Simulation summary

Compound  Space group  Case  Functional  Result
ZnSe<sub>1−x</sub>S<sub>x</sub> (x = 0.364)  F-43m, #216  random substitutional alloy  HSE06 hybrid DFT  calculated SOC-corrected band gap 2.60 eV; calculated bandgap bowing coefficient b 0.35 eV
Cu2Cd0.083Zn0.917GeSe4  I-42m  random alloy  HSE06 hybrid DFT  calculated SOC-corrected band gap 0.76 eV; calculated bandgap bowing coefficient b -0.02 eV
Ba<sub>x</sub>Sr<sub>1−x</sub>Cu<sub>2</sub>O<sub>2</sub> (x = 0.125)  I4<sub>1</sub>/amd, #141  random substitutional alloy  HSE06 hybrid DFT  calculated SOC-corrected band gap 3.12 eV
AlN<sub>1−x</sub>Sb<sub>x</sub> (x = 0.033)  P6<sub>3</sub>mc, #186  random substitutional alloy  HSE06 hybrid DFT  calculated SOC-corrected band gap 3.44 eV